First-principles data

bare, unpassivated (001) surface of the monoclinic polymorph of HfO2, surface Hf atom (bonded to 5 O, and to O of the adsorbate; 0.7 Å below the adsorbate-free surface's top heavy atom) beside reacted MoO2Cl2 (split into ClMoO2 (on Hf and O) and Cl (on Hf)), coverage 0.95 per nm² by r2SCAN ΔSCF on r2SCAN+rVV10 geometries (remark: its lab check passed, but had no case like this; the surface is metastable, as it has a lower form; other products may be lower; less sure for a transition metal in a compound) → core-level Hf 4f7/2 binding-energy shift (relative to the substrate's own line) -0.13 eV, initial-state part of the Hf 4f7/2 shift (relative to the substrate's own line) -0.28 eV, final-state (screening) part of the Hf 4f7/2 shift (relative to the substrate's own line) 0.15 eV
low-cristobalite SiO2 (101) facet terminated by single silanols at 4.9/nm², Hf atom (in C6H20Hf2N3O3; bonded to 3 O, and to 2 O of the surface) of the adsorbed product of the step Hf-O-H* + Hf(NMe2)4 → Hf-O-Hf(NMe2)3* + HNMe2 (earlier: HfCl4 binds at O-H and loses Cl as HCl, then H2O replaces the grafted group's Cl with OH, releasing HCl (three times)), coverage 0.61 per nm² by PBEsol ΔSCF on r2SCAN+rVV10 geometries (remark: not checked against measurements; the product may have lower forms; less sure, as electrons probably drifted into a level that the hole pulls down; less sure for a transition metal in a compound) → core-level Hf 4f7/2 binding-energy shift (relative to Hf bonded to 4 N in gaseous Hf(NMe2)4) 2.14 eV